Simulation summary

crystal & space group & system & theory & remark & substitution energy [eV] \\
\hline
Cd7HgS6Te2 & P3m1 & P_S center (site 1 of 6), 1 in 18 & r2SCAN+SOC & doubtful: it includes the strain energy of another functional's geometry & 2.22 \\
ZrCu7Al5 & Cm & Cd_Al center (next to 5 Al, 8 Cu and 1 Zr), 1 in 10 & r2SCAN+rVV10 & - & 1.02 \\
Ti5In11 & P4mm & Hg_In center (site 1 of 7), 1 in 22 & MS0 & doubtful: it includes the strain energy of another functional's geometry & 0.09 \\
β-indium monoselenide & - & Al_Se center, 1 in 16 & r2SCAN+rVV10 & - & 3.66 \\
Cu3AsSe4 & I-42m & Cd_As center, 1 in 4 & SG4 & - & -0.46 \\
Na2Pb2S3 & P-1 & In_Pb center, 1 in 10 & PBEsol & - & 0.61 \\
Au6CuIn3 & R-3 & Ga substituting for Au (next to 5 Au, 1 Cu and 5 In), 1 in 24 & vdW-DF-cx & doubtful: it includes the strain energy of another functional's geometry & 0.12 \\
magnesium oxide (MgO) & Ibam & F_O center (site 1 of 3), 1 in 24 & r²SCAN & - & 1.55 \\
Nb3WCr8 & P3m1 & Zr_Nb center (next to 12 Cr, 3 Nb and 1 W), 1 in 9 & r²SCAN & - & 0.09 \\
Ba2Cu4AsSb3 & C222 & Pb substituting for Sb (4-fold site), 1 in 9 & OFR2 & doubtful: it includes the strain energy of another functional's geometry & 0.52 \\
CaAuIn2 & Cmcm & Sr_Ca center, 1 in 8 & SevenNet-l3i5 (machine-learned potential) & doubtful: it relaxed to a cell whose proportions differ from the given one's by over 8% & 0.00 \\
Mg2SiO4 & P-3m1 & Br substituting for O (site 1 of 2), 1 in 24 & PBEsol & doubtful: the cell isn't fully relaxed & 9.31 \\
corundum-type titanium(III) oxide & - & Al_Ti center, 1 in 16 & LDA & doubtful: it includes the strain energy of another functional's geometry & 0.32 \\
Ti2PBi & P63/mmc & S_P center, 1 in 8 & PBEsol & - & -0.56 \\
sodium manganese pyrophosphate (Na2MnP2O7) & P-1 & Ag_Na center (5-fold site), 1 in 8 & r2SCAN+rVV10 & doubtful: it includes the strain energy of another functional's geometry & 3.46 \\
YCo9Si2 & I41/amd & Ni_Co center (12-fold site), 1 in 18 & PET-OMat-S (machine-learned potential) & - & -0.24 \\
dihafnium sulfide (Hf2S) & P-3m1 & W_Hf center, 1 in 18 & TM & doubtful: it includes the strain energy of another functional's geometry & 2.72 \\
Sb4Te3 & C2/m & Pb_Sb center (site 4 of 4), 1 in 24 & BEEF-vdW & - & -0.51 \\
AgAlO2 & Pna21 & H substituting for O (2-fold site), 1 in 16 & r²SCAN & - & 5.10 \\
D019 Fe3Ga & - & Ni_Fe center, 1 in 18 & MACE-MPA-0 (machine-learned potential) & - & -0.22 \\
LaRh6Si4 & P-6m2 & As_Si center (8-fold site), 1 in 12 & r2SCAN+SOC & doubtful: it includes the strain energy of another functional's geometry & 0.54 \\
VZn7 & Fm-3m & Mo substituting for V, 1 in 4 & PBEsol & - & -0.14 \\
Sr2CaInN & P4/mmm & La_Sr center, 1 in 16 & r²SCAN & - & -1.29 \\
Y5NiSe4 & I4/m & Br substituting for Se, 1 in 12 & PBEsol & - & 1.00 \\